DFT results

| Compound | System | Theory | Remark | (+4/+2) charge transition level above the VBM of amorphous In2O3 [eV] | (+2/0) charge transition level above the VBM of amorphous In2O3 [eV] |
|---|---|---|---|---|---|
| V_O with added S near the a-HfO2/a-In2O3 interface | within non-crystalline HfO2, 1.0 Å from interface no. 1 | TASK | one site in one model; the same calculation in HSE06 missed its lab check | 0.26 | 1.46 |